Calculations on AlNiY3Se7 in P63 with r2SCAN+DMFT at 600 K yield a proportion of states on the magnetic ions at that gap's poorer edge of 20 %.

With PBEsol+DMFT at 600 K, we obtain for Fe5CrP6O24 in C2/m (double counting: following, bands: pbesol, kelvin: 600) a proportion of states on the magnetic ions at that gap's poorer edge of 0.00 %.

Calculations on VZn2O4 in Imma with PBEsol+DMFT at 600 K yield a proportion of states on the magnetic ions at that gap's poorer edge of 0.00 %.

With PBEsol+DMFT at 600 K, we obtain for MnRbF4 in P21/c a proportion of states on the magnetic ions at that gap's poorer edge of 80 %.

Calculations on FeTiO3 in Cc with PBEsol+DMFT at 600 K yield a proportion of states on the magnetic ions at that gap's poorer edge of 8 %.

Calculations on MnMg3O4 in I4/mmm with PBEsol+DMFT at 600 K yield a proportion of states on the magnetic ions at that gap's poorer edge of 0.00 %.

With r2SCAN+DMFT at 600 K, we obtain for BaNi2As2O8 in R-3 a proportion of states on the magnetic ions at that gap's poorer edge of 1 %.

Calculations on RuCaO3 in Pnma with r2SCAN+DMFT at 600 K yield a proportion of states on the magnetic ions at that gap's poorer edge of 0.00 %.

Calculations on CoBiO3 in Pnma with PBEsol+DMFT at 600 K yield a proportion of states on the magnetic ions at that gap's poorer edge of 47 %.

Calculations on WMnO4 in P2/c with PBEsol+DMFT at 600 K yield a proportion of states on the magnetic ions at that gap's poorer edge of 2 %.

Calculations on perovskite NiErO3 in Pnma with r2SCAN+DMFT at 600 K (remark: 4f levels left out) yield a proportion of states on the magnetic ions at that gap's poorer edge of 11 %.

With r2SCAN+DMFT at 600 K, we obtain for alpha-MoMnO4 in C2/m (double counting: following, bands: r2scan, kelvin: 600) a proportion of states on the magnetic ions at that gap's poorer edge of 1 %.

With PBEsol+DMFT at 600 K, we obtain for Ru2Y2O7 pyrochlore a proportion of states on the magnetic ions at that gap's poorer edge of 0.00 %.

Calculations on CoRa2Si2O7 in C2/c with PBEsol+DMFT at 600 K yield a proportion of states on the magnetic ions at that gap's poorer edge of 46 %.

With PBEsol+DMFT at 600 K, we obtain for NiSb2O4 in P42/mbc a proportion of states on the magnetic ions at that gap's poorer edge of 0.00 %.

Calculations on LaNiO4 in P-1 with r2SCAN+DMFT at 600 K yield a proportion of states on the magnetic ions at that gap's poorer edge of 40 %.